DFT results

amorphous InGaZnO4 of low density (4.75 g/cm³), O atom (bonded to 1 In and 2 Ga; 3.05 Å from the defect) at interstitial H (charge -1; as a hydroxyl; nearest metals Zn at 2.5 Å, In at 2.8 Å, Ga at 2.9 Å, In at 2.9 Å and Ga at 3.5 Å) by r²SCAN (remark: not checked against measurements; a learned potential made the glass; it may ionize in a larger cell; metals trap two of the electrons, and in HSE06 such forms are almost never as stable as charge +1; includes a lasting rearrangement of the glass; without the cell's charged background, about 0.2 eV higher per unit of positive charge; with the core hole its sign may differ) => O 1s binding energy shift in the initial-state approximation, relative to the O mean in the pristine film -0.27 eV, change in the atom's initial-state O 1s binding energy on introducing the defect 0.27 eV